DFT results

PBE gives the (11-20) facet of AlB2-type YSi2 (6.1 Å film) a density of states within about 0.2 eV of the Fermi level of 0.386 states/eV per atom.
rSCAN predicts that the point defect Pb_Bi in BiRh2 (space group Fm-3m) (1 in 8) (remark: doubtful: it includes the strain energy of another functional's geometry) has a substitution energy of 0.47 eV.